DFT results

With r2SCAN+D3(BJ), we obtain for a sheet of Li2TeI6 in R-3 (2 layers) an electron affinity (EA) of 4.33 eV.
With DFT-HSE06, we obtain for the (010) surface of Hg3SeTe2 in Imm2 (20.3 Å film) an electron affinity (EA) of 4.83 eV.